According to DFT (LDA), a Ga$_{\mathrm{Al}}^{×}$ center in Ga$_3$AlN$_4$ (No. 35) (biaxially strained by +1% in the (110) plane, supercell of 32 atoms, pure-element chemical potentials) has a formation energy E$_f$ of 1.81 eV.

At the optB86b-vdW level, a V$_{\mathrm{O}}^{×}$ center in inverse perovskite Sr$_3$PbO (40-atom simulation cell, with respect to the elemental phases) (remark: doubtful: it includes the strain energy of another functional's geometry) shows a formation energy E$_f$ of 6.97 eV.

At the DFT-PBEsol level, a B$_{\mathrm{i}}^{×}$ center in Zr$_5$Al$_2$C$_3$ (No. 12) (30-atom simulation cell, with respect to the elemental phases) shows a formation energy E$_f$ of -0.15 eV.

At the DFT-PBE level, a Li$_{\mathrm{Cu}}^{×}$ center in Li$_5$CuO$_2$S (No. 123) (36-atom simulation cell, with respect to the elemental phases) shows a formation energy E$_f$ of -1.54 eV.

At the rev-vdW-DF2 level, a V$_{\mathrm{N}}^{×}$ center (site 1 of 3) in NbMo$_3$CN$_3$ (No. 156) (32-atom simulation cell, with respect to the elemental phases) (remark: doubtful: it includes the strain energy of another functional's geometry) shows a formation energy E$_f$ of 2.35 eV.

According to DFT-PBE, a V$_{\mathrm{Br}}^{×}$ center in KNaBr$_2$F$_8$ (No. 97) (24-atom simulation cell, with respect to the elemental phases) has a formation energy E$_f$ of 3.40 eV.

At the PET-OMat-S (machine-learned potential) level, a Ru$_{\mathrm{Ir}}^{×}$ center in RuIr (No. 166) (in the ruthenium-rich limit, using a cell of 32 atoms) shows a formation energy E$_f$ of 0.09 eV.

According to MACE-MPA-0 (machine-learned potential), an O$_{\mathrm{i}}^{×}$ center in Ba$_2$BiTaO$_6$ (No. 6) (30-atom simulation cell, with respect to the elemental phases) has a formation energy E$_f$ of -1.00 eV.

According to MACE-MPA-0 (machine-learned potential), a Hg$_{\mathrm{S}}^{×}$ center (site 2 of 5) in Hg$_2$Zn$_3$S$_5$ (No. 1) (30-atom simulation cell, with respect to the elemental phases) has a formation energy E$_f$ of 2.99 eV.

At the DFT (r2SCAN) level, a Li$_{\mathrm{i}}^{×}$ center in Ga$_2$AlAs$_3$ (No. 8) (biaxially strained by -1% in the (001) plane, supercell of 30 atoms, pure-element chemical potentials) (remark: doubtful: it includes the strain energy of another functional's geometry) shows a formation energy E$_f$ of 0.64 eV.

According to PET-OMat-S (machine-learned potential), a Mo$_{\mathrm{Se}}^{×}$ center (site 2 of 3) in TaMoSe$_3$Te (No. 156) (24-atom simulation cell, with respect to the elemental phases) (remark: doubtful: it includes the strain energy of another functional's geometry) has a formation energy E$_f$ of 3.97 eV.

At the DFT (LDA) level, a Cd$_{\mathrm{Zn}}^{×}$ center (site 1 of 2) in MgCd$_3$Zn$_2$O$_6$ (No. 156) (36-atom simulation cell, with respect to the elemental phases) (remark: doubtful: it includes the strain energy of another functional's geometry) shows a formation energy E$_f$ of 0.48 eV.